According to rev-vdW-DF2, an ordered monolayer of the phosphonic acid C10H6F17O3P (R-PO(OH)2 → RPO3H* + H*, R = 1H,1H,2H,2H-perfluorodecyl, H* on a surface anion) on anatase-type TiO2 with a clean exposed (101) plane (coverage 2.58 molecules nm⁻², 1 per surface cell) has a tail gauche bond count of 0 per cell, a number of adsorbate–surface bonds averaged over the molecules of 2 per molecule and an average adsorbate–substrate bond length d(O–Ti) of 2.04 Å.
At the rev-vdW-DF2 level, an ordered monolayer of the thiol C11H24OS (R-SH → RS* + ½ H2, R = 11-hydroxyundecyl) on pristine Cu(100) (coverage 4.51 molecules nm⁻², 2 per surface cell) (remark: without the metal adatoms that real thiolates bind) shows a tail gauche bond count of 0 per cell, a number of adsorbate–surface bonds averaged over the molecules of 4 per molecule and an average adsorbate–substrate bond length d(S–Cu) of 2.37 Å.
At the rev-vdW-DF2 level, an ordered monolayer of the silanetriol C10H7F17O3Si (O-H* + R-Si(OH)3 → O-Si(OH)2R* + H2O, R = 1H,1H,2H,2H-perfluorodecyl) on α-cristobalite SiO2(101) with 4.9 single silanols per nm² (2.45 molecules per nm², 1 per cell) (remark: the silanes aren't cross-linked) shows a tail gauche bond count of 0 per cell, a number of adsorbate–surface bonds averaged over the molecules of 1 per molecule and a distance from the adsorbed molecule's Si to the surface O it is bonded to of 1.66 Å.
At the rev-vdW-DF2 level, an ordered monolayer of the phosphonic acid C12H27O3P (R-PO(OH)2 → RPO3H* + H*, R = dodecyl, H* on a surface anion) on pristine (-111) facet of monoclinic-phase HfO2 (coverage 4.58 molecules nm⁻², 2 per surface cell) (remark: a proton has passed between the heads, so the equation gives their average form) shows a tail gauche bond count of 0 per cell, a number of adsorbate–surface bonds averaged over the molecules of 1.5 per molecule and an average adsorbate–substrate bond length d(O–Hf) of 2.16 Å.
At the rev-vdW-DF2 level, an ordered monolayer of the phosphonic acid C4H11O3P (R-PO(OH)2 → RPO3H* + H*, R = butyl, H* on a surface anion) on clean Cu2O(111) (coverage 4.84 molecules nm⁻², 3 per surface cell) (remark: a non-stoichiometric surface may be more stable; not every molecule is bonded to the surface; protons moved, so the layer isn't quite the equation's product; includes a rearrangement of the surface) shows a tail gauche bond count of 0 per cell, a number of adsorbate–surface bonds averaged over the molecules of 1 per molecule and an average adsorbate–substrate bond length d(O–Cu) of 2.02 Å.
At the rev-vdW-DF2 level, an ordered monolayer of the phosphonic acid C11H25O3P (R-PO(OH)2 → RPO3H* + ½ H2, R = undecyl) on pristine Ru(0001) (coverage 4.54 molecules nm⁻², 2 per surface cell) shows a tail gauche bond count of 0 per cell, a number of adsorbate–surface bonds averaged over the molecules of 3 per molecule and an average adsorbate–substrate bond length d(O–Ru) of 2.23 Å.
At the rev-vdW-DF2 level, an ordered monolayer of the carboxylic acid C12H24O2 (R-COOH → RCOO* + H*, R = undecyl, H* on a surface anion) on clean alpha-Al2O3 (0001) (coverage 5.11 molecules nm⁻², 1 per surface cell) shows a tail gauche bond count of 0 per cell, a number of adsorbate–surface bonds averaged over the molecules of 1 per molecule and a distance from the adsorbed molecule's O to the surface Al it is bonded to of 1.79 Å.
At the rev-vdW-DF2 level, an ordered monolayer of the alkyne C14H26 (R-C≡CH → RCC* + ½ H2, R = dodecyl) on bare Co(0001) (3.81 molecules per nm², 1 per cell) shows a tail gauche bond count of 0 per cell, a number of adsorbate–surface bonds averaged over the molecules of 6 per molecule and an average adsorbate–substrate bond length d(C–Co) of 2.02 Å.
According to rev-vdW-DF2, an ordered monolayer of the phosphonic acid C8H19O3P (R-PO(OH)2 → RPO3H* + ½ H2, R = octyl) on pristine Ta(110) (coverage 3.72 molecules nm⁻², 2 per surface cell) has a tail gauche bond count of 0 per cell, a number of adsorbate–surface bonds averaged over the molecules of 2 per molecule and an average adsorbate–substrate bond length d(O–Ta) of 2.14 Å.
At the rev-vdW-DF2 level, an ordered monolayer of the carboxylic acid C9H18O2 (R-COOH → RCOO* + ½ H2, R = octyl) on clean TiN(100) (coverage 3.2 molecules nm⁻², 2 per surface cell) shows a tail gauche bond count of 0 per cell, a number of adsorbate–surface bonds averaged over the molecules of 2 per molecule and an average adsorbate–substrate bond length d(O–Ti) of 2.08 Å.
According to rev-vdW-DF2, an ordered monolayer of the thiol C10H5F17S (R-SH → RS* + ½ H2, R = 1H,1H,2H,2H-perfluorodecyl) on pristine Ag(111) (coverage 2.32 molecules nm⁻², 1 per surface cell) (remark: without the metal adatoms that real thiolates bind) has a tail gauche bond count of 0 per cell, a number of adsorbate–surface bonds averaged over the molecules of 2 per molecule and an average adsorbate–substrate bond length d(S–Ag) of 2.52 Å.
According to rev-vdW-DF2, an ordered monolayer of the alkene C14H25F3 (Si-H* + R-CH=CH2 → Si-CH2CH2R*, R = 12,12,12-trifluorododecyl) on H-capped Si(111) (every first-layer Si bearing a single H) (coverage 3.13 molecules nm⁻², 2 per surface cell) has a tail gauche bond count of 0 per cell, a number of adsorbate–surface bonds averaged over the molecules of 1 per molecule and an average adsorbate–substrate bond length d(C–Si) of 1.92 Å.
According to rev-vdW-DF2, an ordered monolayer of the alkyne C20H38 (R-C≡CH → RCC* + ½ H2, R = octadecyl) on bare Mo(110) (3.58 molecules per nm², 1 per cell) has a tail gauche bond count of 0 per cell, a number of adsorbate–surface bonds averaged over the molecules of 6 per molecule and an average adsorbate–substrate bond length d(C–Mo) of 2.21 Å.
According to rev-vdW-DF2, an ordered monolayer of the carboxylic acid C9H18O2 (R-COOH → RCOO* + H*, R = octyl, H* on a surface anion) on pristine (-111) facet of monoclinic-phase ZrO2 (coverage 2.25 molecules nm⁻², 1 per surface cell) has a tail gauche bond count of 0 per cell, a number of adsorbate–surface bonds averaged over the molecules of 2 per molecule and an average adsorbate–substrate bond length d(O–Zr) of 2.21 Å.